When YSbO4 [P21/c] is calculated with r²SCAN, the cell volume per atom is 13 Å^3/atom.

We ran r²SCAN on BaAl4O7 [C2/c] (remark: without LO-TO splitting) and found that its highest-frequency Γ mode without LO–TO splitting is 979 cm⁻¹.